When the reaction Rh(EtCp)(cod)* → Rh(cyclo[C(CHCH3)CHCHCHCH])(cod)* + H* on Rh(111) precovered with 5.7 CO per nm² (1.57 nm² cell, cod: 1,5-cyclooctadiene) is calculated with rev-vdW-DF2 (remark: this method missed its lab check on clean surfaces' barriers), the activation energy from the adsorbed reactant is 0.33 eV and the ΔE<sub>a</sub>,app (covered − clean), with gas-phase reference states is -1.03 eV.

We ran rev-vdW-DF2 on the reaction Ru(chd)(CO)3* → Ru(CO)3* + chd* on Ru(0001) precovered with 3.8 CO per nm² (1.59 nm² cell, chd: 1,3-cyclohexadiene) (remark: this method missed its lab check on clean surfaces' barriers; only an estimate, as no saddle converged) and found that its activation energy from the adsorbed reactant is 1.64 eV and its E<sub>TS</sub> − E(gas-phase reactant) is -2.14 eV.